| Formula | Space group | Functional | Mixing enthalpy (reference states: Ni and Ru, both in space group Fm-3m) [meV/atom] |
|---|---|---|---|
| NiRu | No. 123 | PET-OMat-S (machine-learned potential) | 112.7 |